Relaxed structures from a DFT study of interstitial H in amorphous In-W oxide (In:W = 14:1)

They can include metastable forms and reference structures, such as a clean host or a free molecule. Learned potentials proposed many of the starting structures, and made any amorphous part.

A periodic cell (HIn56O96W4, charge -1), relaxed in r2SCAN:
157
Lattice="12.6069 0 0 0 12.6069 0 0 0 12.6069" pbc="T T T"
In 2.078 11.415 0.003
In 6.615 3.116 0.161
O 4.452 3.803 0.165
O 1.213 9.399 0.19
O 11.04 9.518 0.191
O 8.267 1.76 0.393
O 5.395 1.325 0.548
O 12.115 4.58 0.517
In 1.512 5.274 0.525
In 10.887 12.475 0.754
O 11.114 2.003 0.915
O 9.414 4.323 0.941
O 1.76 3.129 0.98
O 8.962 11.642 1.037
In 7.053 12.588 0.981
O 2.549 0.552 1.133
O 6.694 6.566 1.144
In 10.767 6.032 1.186
O 8.883 8.227 1.151
In 4.836 5.631 1.336
O 5.829 10.874 1.302
O 0.057 11.576 1.304
In 3.673 2.208 1.471
In 2.736 8.514 1.486
O 2.905 6.397 1.606
In 6.638 8.675 1.651
O 12.155 7.416 1.823
O 2.778 10.623 1.886
O 6.269 4.043 2.02
In 12.3 9.592 2.042
In 12.551 3.125 2.201
In 9.305 2.197 2.327
In 8.004 5.285 2.305
O 4.688 8.555 2.532
O 0.956 4.964 2.761
In 1.452 12.269 2.771
O 10.473 0.338 2.936
O 7.68 0.692 2.92
O 9.763 6.195 2.992
In 4.501 10.863 3.005
In 9.001 11.403 3.077
O 1.334 8.595 3.189
O 7.708 9.515 3.241
O 10.451 9.845 3.237
O 0.779 1.563 3.414
O 3.774 2.99 3.398
O 10.923 2.989 3.64
O 4.659 5.636 3.622
In 9.392 8.081 3.641
O 8.186 3.623 3.722
In 0.222 6.808 3.739
In 2.709 4.891 3.854
O 7.272 6.53 3.987
O 0.163 10.897 3.965
O 3.194 12.584 3.975
In 5.812 3.834 4.078
In 4.249 7.673 4.451
In 11.554 1.124 4.562
O 3.615 9.744 4.729
O 5.722 11.568 4.658
In 7.269 0.673 4.943
In 2.506 1.831 4.881
O 2.311 6.781 4.901
O 11.314 7.957 4.942
O 12.058 5.253 4.984
In 1.554 9.733 5.022
In 9.656 3.707 5.244
In 7.039 9.962 5.212
In 11.078 10.187 5.25
O 8.636 11.452 5.184
O 5.986 2.275 5.328
O 5.958 8.121 5.507
O 9.333 1.637 5.57
O 2.322 3.82 5.581
O 8.546 8.255 5.614
W 7.296 6.57 5.817
In 3.816 11.719 5.873
O 0.511 1.711 6.045
O 8.907 5.637 5.982
O 11.247 12.182 5.98
O 6.039 5.242 6.092
O 1.743 11.434 6.237
In 0.415 3.89 6.401
In 11.055 6.327 6.404
O 3.602 1.161 6.626
O 0.816 8.756 6.79
O 7.103 0.445 7.039
O 10.904 3.951 7.003
In 2.02 7.1 7.004
In 9.491 0.214 7.084
O 4.06 7.229 7.093
O 10.446 9.951 7.235
In 0.328 12.495 7.249
O 7.003 10.024 7.302
In 5.568 1.967 7.368
O 0.499 5.825 7.471
O 4.141 10.468 7.474
O 7.102 7.233 7.605
In 8.748 8.734 7.697
In 4.764 5.458 7.932
O 10.403 7.363 8.033
In 5.364 8.777 7.97
O 4.21 3.453 8.128
O 7.214 3.123 8.2
O 11.208 1.028 8.329
In 2.643 2.077 8.425
In 12.03 8.97 8.376
O 0.921 3.331 8.476
In 6.662 11.686 8.585
O 1.775 0.192 8.842
In 11.24 3.062 8.898
O 4.985 0.441 8.95
O 12.094 11.075 9.027
O 8.687 12.303 9.044
O 8.726 5.195 9.22
In 3.429 11.319 9.197
H 8.555 9.553 9.269
O 3.058 5.965 9.4
O 5.891 4.946 9.622
In 0.895 5.349 9.561
O 5.541 10.293 9.629
W 7.572 3.966 9.744
O 0.144 7.402 9.659
O 2.741 8.981 9.692
O 5.109 7.64 9.809
In 10.008 10.836 9.829
In 10.315 6.543 9.948
In 12.228 0.283 10.114
O 11.43 4.796 10.124
O 9.286 2.845 10.304
O 10.82 8.972 10.309
O 3.344 2.236 10.572
O 6.704 2.334 10.703
W 3.429 7.692 10.736
O 12.122 2.318 10.782
In 3.923 4.374 10.769
In 8.49 0.922 10.933
O 8.631 7.43 10.946
In 4.993 0.927 11.033
O 1.787 4.347 11.206
O 10.406 12.499 11.233
O 3.777 11.648 11.283
In 6.611 6.775 11.411
O 6.758 12.26 11.391
O 8.742 10.192 11.491
O 1.001 0.207 11.568
O 7.372 4.717 11.569
O 1.907 7.001 11.642
In 12.598 8.301 11.564
In 1.463 2.239 11.713
In 5.563 10.38 11.704
O 4.545 6.227 11.791
In 10.688 3.428 11.971
O 10.876 7.057 11.972
W 9.478 8.727 12.134
O 3.885 8.807 12.122
O 6.654 8.731 12.197

A periodic cell (HIn56O96W4, charge -1), relaxed in HSE06:
157
Lattice="12.6069 0 0 0 12.6069 0 0 0 12.6069" pbc="T T T"
O 1.222 9.44 0.116
O 11.075 9.561 0.109
In 6.591 3.138 0.225
O 4.426 3.858 0.246
O 8.24 1.8 0.484
O 5.363 1.368 0.561
O 12.09 4.546 0.564
In 1.458 5.299 0.56
O 9.378 4.563 0.706
In 10.899 12.458 0.768
In 6.997 0.014 1.01
O 11.045 1.987 1.01
O 1.732 3.124 0.975
O 8.934 8.256 1.02
O 8.945 11.694 0.978
O 2.609 0.523 1.145
In 10.776 6.105 1.071
O 6.688 6.574 1.176
O 5.83 10.879 1.337
In 4.817 5.676 1.38
O 0.05 11.555 1.356
In 3.632 2.235 1.477
In 2.688 8.543 1.483
O 2.867 6.457 1.573
In 6.618 8.66 1.646
O 12.278 7.352 1.73
In 12.259 9.536 1.905
O 2.78 10.618 1.859
O 6.278 4.069 2.083
In 12.55 3.125 2.246
In 8.059 5.246 2.265
In 9.325 2.009 2.456
O 4.658 8.561 2.543
In 1.502 12.256 2.741
O 0.956 4.965 2.77
O 9.778 6.244 2.882
O 10.458 0.216 2.984
O 7.667 0.57 2.953
In 4.483 10.824 3.019
In 8.953 11.271 2.96
O 1.171 8.765 3.214
O 7.762 9.386 3.202
O 10.538 9.818 3.218
O 0.897 1.566 3.38
O 3.758 2.979 3.411
O 8.403 3.565 3.577
O 4.583 5.636 3.627
In 0.185 6.812 3.733
In 9.494 8.05 3.706
O 11.048 2.79 3.751
In 2.664 4.871 3.888
O 7.247 6.298 4.018
O 3.192 12.512 4.01
In 5.736 3.855 4.091
O 0.098 11.297 4.227
In 11.775 0.909 4.504
In 4.202 7.687 4.462
O 3.507 9.723 4.735
O 5.737 11.467 4.653
O 2.253 6.798 4.836
In 2.556 1.796 4.9
O 11.305 7.847 4.922
In 7.284 0.617 4.957
O 12.03 5.176 4.974
In 1.424 9.847 5.045
O 8.71 11.266 5.052
In 9.75 3.667 5.206
In 7.051 9.867 5.175
In 10.848 10.473 5.238
O 6.018 2.272 5.274
O 5.973 8.038 5.422
O 9.092 1.716 5.646
O 2.3 3.783 5.578
O 8.529 8.153 5.589
W 7.295 6.484 5.814
In 3.821 11.65 5.883
O 8.895 5.554 5.995
O 0.603 1.632 6.061
O 6.007 5.203 6.138
O 11.117 12.359 6.161
In 0.41 3.835 6.405
In 11.072 6.284 6.4
O 1.797 11.342 6.457
O 3.642 1.093 6.612
O 0.781 8.742 6.732
In 1.997 7.132 6.941
O 7.058 0.391 7.011
O 10.929 3.894 7.018
O 4.034 7.224 7.093
O 10.477 9.865 7.16
In 9.482 0.591 7.281
In 5.571 1.948 7.313
O 7.026 9.96 7.263
In 0.336 12.48 7.299
O 0.539 5.802 7.432
O 4.297 10.511 7.512
O 7.099 7.208 7.581
In 8.764 8.691 7.654
In 4.705 5.426 7.928
O 4.188 3.415 7.958
O 10.395 7.308 8.029
In 5.399 8.74 8.018
O 7.218 3.006 8.274
In 12.018 8.981 8.305
O 11.202 1.157 8.446
In 2.665 2.087 8.417
O 0.947 3.34 8.499
In 6.654 11.643 8.524
O 1.8 0.232 8.884
O 5.005 0.442 8.974
In 11.311 3.156 8.967
O 12.051 11.174 8.979
O 8.649 12.377 9.079
H 8.602 9.607 9.187
In 3.455 11.368 9.165
O 8.65 5.142 9.264
O 3.096 5.941 9.421
In 0.944 5.426 9.537
O 0.306 7.528 9.54
O 5.804 4.813 9.593
O 2.851 9.008 9.686
O 5.641 10.272 9.653
W 7.496 3.916 9.786
O 5.149 7.602 9.825
In 10.001 10.885 9.771
In 10.222 6.486 9.917
O 11.501 4.896 10.074
In 12.207 0.33 10.166
O 10.858 9.036 10.228
O 9.246 2.856 10.398
O 3.361 2.303 10.583
O 6.699 2.326 10.785
W 3.463 7.719 10.752
O 12.089 2.373 10.865
In 3.913 4.429 10.854
O 8.626 7.452 10.904
In 4.989 0.948 11.038
In 8.477 0.924 11.015
O 1.77 4.413 11.235
O 3.789 11.656 11.254
O 10.404 12.511 11.255
In 0.042 8.355 11.431
O 8.751 10.198 11.428
In 6.621 6.801 11.463
O 6.74 12.288 11.466
O 0.988 0.269 11.611
O 7.238 4.729 11.573
O 1.926 7.041 11.59
In 1.452 2.317 11.682
In 5.588 10.407 11.707
O 4.555 6.265 11.824
O 10.936 7.122 11.856
W 9.527 8.751 12.037
In 10.616 3.389 12.063
O 3.89 8.825 12.127
O 6.627 8.747 12.218
In 2.106 11.446 12.578

A periodic cell (HIn56O96W4, charge -1), relaxed in r2SCAN:
157
Lattice="12.6069 0 0 0 12.6069 0 0 0 12.6069" pbc="T T T"
O 4.466 3.766 0.212
O 1.171 9.42 0.158
In 6.62 3.088 0.253
O 8.275 1.759 0.455
O 12.02 4.714 0.495
In 1.471 5.28 0.526
O 5.387 1.316 0.649
In 10.884 12.577 0.774
O 11.094 2.105 0.918
O 1.726 3.159 1.017
In 10.524 6.158 0.981
O 8.884 8.136 1.011
O 8.973 11.653 0.958
In 7.036 12.589 1.02
O 2.52 0.579 1.087
O 9.329 4.374 1.074
O 6.62 6.48 1.183
O 12.082 7.567 1.315
O 5.862 10.821 1.329
O 0.007 11.598 1.288
In 2.71 8.487 1.446
In 3.651 2.215 1.533
In 4.784 5.535 1.473
O 2.882 6.365 1.648
In 6.622 8.587 1.728
O 2.783 10.61 1.879
In 12.374 9.649 2.014
In 12.517 3.196 2.179
O 6.238 3.998 2.153
In 9.284 2.28 2.348
In 7.985 5.263 2.442
O 4.658 8.557 2.547
O 0.846 5.061 2.761
In 1.465 12.283 2.751
O 10.44 0.404 2.919
O 7.676 0.669 2.945
O 10.171 6.391 3.045
O 1.231 8.374 3.043
In 4.511 10.834 3.031
In 8.97 11.421 2.996
O 10.466 9.852 3.095
O 7.684 9.588 3.229
O 0.756 1.585 3.326
O 3.714 3.08 3.414
In 12.363 6.782 3.446
In 9.255 8.159 3.541
O 10.942 3.123 3.666
O 4.603 5.694 3.689
O 8.233 3.621 3.788
O 7.454 6.727 3.873
O 0.324 10.849 3.927
O 3.139 0.002 4.045
In 2.557 5.207 3.956
In 5.672 3.843 4.193
In 11.551 1.272 4.489
In 4.335 7.757 4.536
O 3.475 9.773 4.713
O 5.746 11.522 4.675
In 2.55 1.946 4.865
O 11.809 8.419 4.945
In 7.312 0.704 4.963
In 1.424 9.345 4.983
In 11.077 10.424 5.073
O 8.778 11.408 5.134
O 12.216 5.639 5.183
O 2.456 7.038 5.158
In 7.139 10.022 5.332
O 5.932 2.222 5.37
In 9.683 3.708 5.354
O 6.062 8.216 5.511
O 9.289 1.613 5.598
O 2.351 3.959 5.587
O 8.685 8.295 5.59
W 7.392 6.602 5.815
O 0.576 1.899 5.899
O 8.796 5.535 5.9
In 3.694 11.623 5.892
O 11.334 12.324 5.868
O 6.076 5.289 5.973
In 0.436 4.088 6.421
O 1.6 11.165 6.517
In 11.956 7.14 6.619
O 3.501 1.09 6.663
O 11.014 3.742 6.944
O 7.176 0.333 7.046
O 0.961 8.629 7.025
In 9.523 0.144 7.122
In 0.382 0.196 7.052
O 10.372 10.261 7.148
O 4.398 7.152 7.211
In 5.562 1.806 7.402
In 2.385 7.12 7.396
O 4.565 10.516 7.402
O 7.339 9.908 7.497
O 0.77 5.896 7.637
O 7.26 7.184 7.579
O 10.291 7.012 7.7
In 9.029 8.651 7.728
H 11.101 10.39 7.802
In 4.936 5.307 7.95
O 4.272 3.358 8.072
In 5.592 8.709 8.056
O 11.196 0.976 8.283
O 7.17 3.048 8.255
In 2.597 2.174 8.43
O 0.891 3.412 8.474
In 1.328 10.131 8.491
In 6.786 11.61 8.649
O 1.464 0.486 8.783
In 11.311 3.009 8.86
O 5.086 0.357 9.008
O 12.057 10.929 9.144
O 8.792 12.163 9.137
O 8.718 5.102 9.245
O 2.64 8.338 9.342
In 3.688 11.257 9.259
O 3.135 5.762 9.413
O 5.897 4.866 9.74
In 0.848 5.337 9.704
In 10.382 6.549 9.7
O 9.796 8.786 9.69
O 5.628 10.202 9.694
W 7.619 3.853 9.802
O 12.474 7.24 9.915
O 5.155 7.566 9.909
In 12.284 0.284 10.041
O 11.342 4.696 10.126
In 10.186 10.753 10.223
O 9.266 2.764 10.349
O 3.343 2.176 10.577
O 8.214 7.287 10.727
O 6.689 2.273 10.778
O 12.167 2.281 10.793
In 3.903 4.261 10.801
W 3.451 7.532 10.763
In 8.5 0.847 10.975
In 5.016 0.918 11.107
O 1.77 4.271 11.26
O 8.363 10.191 11.288
O 10.471 12.584 11.284
O 3.953 11.65 11.406
O 1.043 0.12 11.524
In 6.459 6.544 11.461
O 6.767 12.269 11.46
O 7.418 4.61 11.633
O 1.911 6.942 11.684
O 10.429 7.057 11.746
In 1.477 2.141 11.785
In 12.405 8.169 11.753
W 8.962 8.583 11.812
In 5.702 10.349 11.767
In 10.736 3.455 11.906
O 4.42 6.143 11.851
O 3.819 8.853 11.982
O 10.75 9.55 11.998
O 6.731 8.614 12.259
In 2.16 11.375 12.561

A periodic cell (HIn56O96W4, charge -1), relaxed in HSE06:
157
Lattice="12.6069 0 0 0 12.6069 0 0 0 12.6069" pbc="T T T"
O 1.197 9.454 0.119
O 4.426 3.78 0.246
In 6.575 3.079 0.272
O 8.236 1.782 0.509
O 12.027 4.723 0.498
In 1.465 5.282 0.522
O 5.357 1.324 0.643
In 10.878 12.586 0.774
O 11.059 2.12 0.931
O 1.696 3.14 0.985
O 9.349 4.481 1.017
In 10.562 6.211 0.974
O 8.906 8.13 0.986
O 8.969 11.693 0.967
In 7.009 12.602 1.046
O 2.54 0.541 1.131
O 6.581 6.489 1.197
O 12.136 7.607 1.252
O 5.844 10.836 1.345
O 12.59 11.592 1.293
In 2.684 8.504 1.434
In 3.614 2.208 1.524
In 4.752 5.547 1.478
O 2.863 6.402 1.594
In 6.594 8.589 1.731
O 2.774 10.6 1.881
In 12.364 9.659 2.019
In 12.515 3.199 2.177
O 6.214 4.001 2.177
In 9.292 2.227 2.368
In 7.966 5.222 2.392
O 4.637 8.564 2.55
O 0.859 5.068 2.754
In 1.467 12.267 2.753
O 10.433 0.395 2.933
O 7.663 0.617 2.966
O 10.301 6.466 3.042
In 4.487 10.826 3.042
In 8.965 11.395 2.985
O 1.213 8.401 3.052
O 10.468 9.834 3.109
O 7.687 9.557 3.205
O 0.767 1.572 3.306
O 3.699 3.014 3.419
In 12.396 6.811 3.459
In 9.248 8.141 3.528
O 10.993 3.09 3.697
O 8.322 3.592 3.707
O 4.534 5.67 3.669
O 7.533 6.672 3.84
O 0.299 10.883 3.937
In 2.51 5.214 4.005
O 3.121 12.57 4.073
In 5.585 3.822 4.186
In 11.601 1.238 4.468
In 4.311 7.761 4.521
O 3.441 9.762 4.731
O 5.733 11.473 4.677
In 2.544 1.907 4.872
In 7.299 0.678 4.965
O 11.865 8.472 4.998
In 1.39 9.389 5
In 11.042 10.443 5.082
O 8.77 11.36 5.106
O 12.316 5.69 5.201
O 2.475 7.03 5.176
In 9.686 3.671 5.341
In 7.134 9.982 5.313
O 5.965 2.235 5.367
O 6.08 8.158 5.419
O 9.227 1.616 5.623
O 2.335 3.919 5.574
O 8.686 8.258 5.571
W 7.39 6.566 5.786
O 0.585 1.874 5.892
O 6.06 5.287 5.925
O 8.764 5.473 5.896
In 3.688 11.598 5.915
O 11.296 12.347 5.891
In 0.446 4.098 6.424
O 1.577 11.191 6.532
In 12.004 7.167 6.64
O 3.515 1.066 6.665
O 11.038 3.723 6.919
O 7.158 0.314 7.033
In 0.351 0.207 7.069
O 1.003 8.654 7.058
O 10.377 10.23 7.143
In 9.512 0.218 7.157
O 4.426 7.146 7.228
In 5.575 1.802 7.394
In 2.416 7.156 7.403
O 4.581 10.489 7.41
O 7.27 7.161 7.53
O 7.327 9.866 7.48
O 0.817 5.917 7.645
O 10.327 7.006 7.697
In 9.036 8.623 7.696
H 11.1 10.366 7.791
O 4.269 3.35 7.982
In 4.921 5.296 7.958
In 5.605 8.689 8.097
O 11.175 1.007 8.311
O 7.19 3.003 8.306
In 2.61 2.178 8.411
O 0.912 3.433 8.467
In 1.339 10.18 8.499
In 6.786 11.587 8.611
O 1.415 0.547 8.785
In 11.362 3.032 8.851
O 5.103 0.343 9.009
O 8.772 12.172 9.132
O 12.054 10.955 9.152
O 8.689 5.089 9.3
O 2.7 8.345 9.341
In 3.721 11.229 9.271
O 3.159 5.755 9.415
O 5.867 4.807 9.725
In 0.866 5.37 9.701
In 10.392 6.554 9.695
O 9.763 8.788 9.664
O 5.653 10.209 9.706
W 7.596 3.841 9.837
O 12.48 7.248 9.926
O 5.188 7.544 9.919
In 12.272 0.295 10.065
O 11.35 4.705 10.107
In 10.169 10.752 10.199
O 9.228 2.777 10.432
O 3.358 2.204 10.559
O 8.206 7.295 10.748
O 6.676 2.262 10.812
O 12.142 2.297 10.8
In 3.909 4.278 10.824
W 3.47 7.531 10.764
In 8.491 0.849 11.01
In 5.016 0.913 11.098
O 1.771 4.294 11.252
O 8.374 10.188 11.293
O 10.458 12.577 11.285
O 3.967 11.649 11.41
O 1.055 0.165 11.535
In 6.465 6.563 11.498
O 6.772 12.281 11.5
O 1.939 6.938 11.644
In 1.464 2.188 11.728
O 7.336 4.606 11.655
O 10.433 7.076 11.724
In 12.412 8.207 11.737
O 4.436 6.143 11.847
W 8.974 8.584 11.803
In 5.73 10.367 11.777
In 10.72 3.487 11.918
O 3.839 8.841 11.966
O 10.749 9.554 11.953
O 6.743 8.636 12.282
In 2.17 11.401 12.559

A periodic cell (In56O96W4), relaxed in r2SCAN:
156
Lattice="12.6069 0 0 0 12.6069 0 0 0 12.6069" pbc="T T T"
In 2.073 11.426 0.039
O 4.462 3.789 0.066
In 6.562 3.049 0.176
O 1.111 9.508 0.219
O 8.235 1.75 0.399
O 12.011 4.755 0.405
In 1.457 5.328 0.448
O 5.354 1.307 0.593
In 10.835 12.548 0.765
O 11.014 2.124 0.905
O 1.691 3.166 0.873
O 9.337 4.464 0.94
In 10.537 6.244 0.911
O 8.841 8.161 0.986
In 7.017 12.555 1.038
O 6.595 6.485 1.086
O 8.939 11.62 1.054
O 2.676 0.441 1.273
O 5.819 10.802 1.282
In 3.584 2.238 1.405
In 4.773 5.524 1.354
O 12.002 7.69 1.354
In 2.67 8.445 1.435
O 12.578 11.63 1.387
O 2.876 6.324 1.605
In 6.635 8.59 1.681
O 2.723 10.528 1.935
O 6.277 3.996 2.033
In 12.485 3.186 2.1
In 12.423 9.674 2.187
In 9.238 2.226 2.354
In 7.997 5.285 2.352
O 4.686 8.527 2.533
O 0.84 5.013 2.662
In 1.504 12.242 2.844
O 10.428 0.435 2.905
O 7.629 0.709 2.957
O 10.175 6.392 3.001
In 4.477 10.735 2.981
O 1.254 8.252 3.071
In 9.033 11.456 3.122
O 0.828 1.63 3.232
O 7.708 9.601 3.2
O 3.704 3.064 3.315
In 12.361 6.689 3.435
In 9.323 8.219 3.442
O 10.545 9.925 3.361
O 4.647 5.624 3.573
O 10.928 3.045 3.696
O 8.219 3.624 3.731
In 2.59 5.059 3.828
O 7.503 6.772 3.79
O 0.497 10.749 4.03
In 5.751 3.803 4.062
O 3.131 12.54 4.167
In 11.716 1.216 4.385
In 4.411 7.637 4.452
O 5.689 11.444 4.611
O 3.486 9.683 4.76
In 2.703 1.901 4.87
In 7.201 0.713 5.004
O 11.907 8.252 5.017
O 12.341 5.406 5.126
O 2.563 6.84 5.055
In 1.506 9.072 5.074
O 8.532 11.543 5.186
O 5.767 2.238 5.348
In 7.119 9.981 5.275
In 9.638 3.565 5.37
In 11.382 10.312 5.408
O 8.697 8.295 5.532
O 2.401 3.904 5.571
O 6.031 8.194 5.557
O 6.283 5.228 5.745
W 7.579 6.603 5.725
O 8.996 1.617 5.844
O 8.989 5.537 5.807
O 11.283 12.385 5.753
O 0.744 1.612 5.857
In 3.934 11.571 5.856
In 0.485 3.764 6.424
In 11.963 6.801 6.576
O 3.542 1.001 6.686
O 0.599 10.567 6.795
O 11.044 3.522 6.924
O 6.743 0.236 7.035
O 1.172 8.074 7.024
In 9.552 12.545 7.037
In 0.351 0.005 7.131
In 2.489 6.462 7.186
O 4.486 6.833 7.23
O 10.227 10.45 7.253
In 5.477 1.845 7.442
O 7.314 7.076 7.492
O 7.164 9.878 7.469
O 4.023 10.3 7.456
In 9.025 8.782 7.645
In 5.457 5.068 7.71
O 0.698 5.507 7.704
O 10.341 7.145 7.682
In 5.438 8.653 7.888
O 6.944 3.349 8.15
O 4.15 3.459 8.225
O 11.335 0.735 8.373
O 0.902 2.873 8.402
In 2.686 1.855 8.51
In 0.548 9.34 8.567
In 6.702 11.62 8.704
O 1.751 12.522 8.792
In 11.377 2.917 8.869
O 4.859 0.385 9.043
O 8.691 12.237 9.089
O 8.678 5.109 9.207
In 3.488 11.208 9.262
O 2.773 6.278 9.42
O 5.491 10.249 9.629
In 10.205 6.604 9.661
O 12.419 7.655 9.741
O 9.635 8.788 9.67
O 2.463 9.144 9.738
W 7.599 3.87 9.825
O 5.854 5.038 9.764
In 0.703 5.677 9.813
O 4.904 7.786 9.845
O 12.188 10.669 9.836
O 11.344 4.8 10.037
In 10.084 10.78 10.063
In 12.319 0.148 10.163
O 9.221 2.778 10.265
O 3.295 2.21 10.592
O 6.662 2.255 10.637
In 3.882 4.36 10.585
W 3.27 7.744 10.703
O 12.018 2.278 10.794
O 8.196 7.211 10.798
In 8.453 0.841 10.953
In 4.919 0.884 11.11
O 1.769 4.407 11.095
O 8.238 10.223 11.194
O 10.395 12.558 11.277
In 6.326 6.607 11.393
O 3.782 11.593 11.354
O 6.683 12.27 11.437
O 1.067 0.308 11.632
In 1.376 2.356 11.586
O 7.393 4.598 11.565
O 4.266 6.212 11.727
O 1.68 7.082 11.676
O 10.492 7.148 11.668
In 5.6 10.346 11.723
In 12.311 8.413 11.76
W 8.891 8.653 11.773
In 10.633 3.508 11.91
O 10.566 9.628 11.994
O 3.796 8.789 12.144
O 6.675 8.632 12.195
